Simulation summary

Compound & Space group & Theory & Bulk elastic modulus [GPa] & experimental value \\
\hline
body-centered cubic strontium & - & r2SCAN & 11 & Sr (Fm-3m): bulk modulus = 12.1 GPa \\
CdHg3Zn2S6 & P3m1 & PET-MAD-S 1.6 (machine-learned potential) & 61 & - \\
B2 AgZn & - & LDA & 139 & - \\
CsCl-type RuZr & - & PET-OMat-S (machine-learned potential) & 180 & - \\
Y2AlInN4 & Cm & PET-OMAD-S+D3(BJ) (machine-learned potential) & 144 & - \\
ordered AlP0.5As0.25Sb0.25 & Cm & PBEsol & 72 & - \\
Cd2SnGeO6 & R3 & MACE-MPA-0 (machine-learned potential) & 133 & - \\
Li2PtO2 & Immm & rev-vdW-DF2 & 92 & - \\